Simulation summary

HSE06 on r²SCAN geometries gives the 3C polytype of SiC (F-43m) with tellurium substituting for 3.12% of the silicon at a dopant density of 1.5×10²¹ cm⁻³ (periodically repeated neutral impurity with -43m point symmetry, at the pure host's r2SCAN lattice constants, SOC not included) (remark: this method missed its lab check; another form is close in energy, and other methods may prefer it) an εF − εv of 3.004 eV, a m*_opt (electrons) of 0.408 mₑ and a bare free-carrier plasmon energy of 3.20 eV.